Task: estimate the r²SCAN result for tetragonal CaCuPtGe$_{2}$ (I$\bar{4}$m2).
Answer: cell parameter a 4.210 angstrom and c lattice constant 10.22 angstrom

Task: estimate the GGA-PBEsol result for a W dopant on a Ti site (site 3 of 3) in monoclinic MgTi$_{5}$N$_{6}$ (C2/m) (substituted fraction x = 1/15).
Answer: substitution energy E$_{sub}$ 3.07 eV

Q: What does GGA-PBEsol give for neutral antisite Zr on the Hf sublattice (next to 1 C and 5 N) in tetragonal HfZrCN (P4mm) (pure-element reservoirs, 48-atom supercell)?
A: The defect formation enthalpy ΔH$_{f}$ is -0.07 eV.

Q: What does r²SCAN+rVV10 give for a neutral In monovacancy (VIn) (site 1 of 2) in Rh4NiZnIn2 (P4/mmm, no. 123) (vs. pure elements, 32 atoms/cell)?
A: The defect formation enthalpy ΔH$_{f}$ is 3.51 eV.